MACE-MPA-0 (machine-learned potential) predicts that Ru₂Pt₂GeSi₃ (space group Pm, #6) (remark: without LO-TO splitting) has a highest phonon wavenumber at q = 0 (without LO–TO splitting) of 374 1/cm. SevenNet-0+D3(BJ) (machine-learned potential) predicts that AlScYN₃ (space group P3m1, #156) (remark: without LO-TO splitting) has a highest phonon wavenumber at q = 0 (without LO–TO splitting) of 696 1/cm. PET-OMat-S (machine-learned potential) predicts that ordered CdSe₀.₅Te₀.₅ (space group P-4m2, #115) (remark: without LO-TO splitting) has a highest phonon wavenumber at q = 0 (without LO–TO splitting) of 153 1/cm. PET-OMat-S (machine-learned potential) predicts that ordered Ta₀.₅Nb₀.₅O₂ (space group P-42₁m, #113) (remark: without LO-TO splitting) has a highest phonon wavenumber at q = 0 (without LO–TO splitting) of 725 1/cm. PET-MAD-S 1.6 (machine-learned potential) gives ScGaIn₄N₆ (space group Cm, #8) (remark: without LO-TO splitting) a highest phonon wavenumber at q = 0 (without LO–TO splitting) of 622 1/cm. GGA-PBEsol gives L12 NbRu3 (space group Pm-3m) (remark: without LO-TO splitting) a highest phonon wavenumber at q = 0 (without LO–TO splitting) of 209 1/cm. MACE-MPA-0 (machine-learned potential) predicts that Na₆CTe (space group P-6m2, #187) (remark: without LO-TO splitting) has a highest phonon wavenumber at q = 0 (without LO–TO splitting) of 353 1/cm. PET-OMAD-S+D3(BJ) (machine-learned potential) predicts that Ca2Cl3Br (space group P-6m2) (remark: without LO-TO splitting) has a highest phonon wavenumber at q = 0 (without LO–TO splitting) of 307 1/cm.